Computed values

the gas-phase dissociative ionization e⁻ + dmap → (CH3)2NCH2C(O)CH3⁺ + H + 2 e⁻, parent molecule: 1-dimethylamino-2-propoxyl radical by B2GP-PLYP-D3(BJ)//ωB97X-D3(BJ) (remark: not checked against measurements) -> reaction threshold energy from thermochemistry at 0 K 8.08 eV
a-SiO2 with CH3 bonded to surface Si at 4.1 groups/nm², O atom (bonded to C and Hf; one of 3 alike) of intact adsorbed Hf(OMe)4, coverage 0.69 per nm² by HSE06 ΔSCF on r2SCAN+rVV10 geometries (remark: its lab check passed, but had no case like this; one small patch, and a learned potential made the glass) -> O 1s core-level binding energy (CLBE, from the surface's pre-adsorption vacuum level, aligned to one measured peak) 536.45 eV, ΔE_B(O 1s) relative to the substrate line -0.83 eV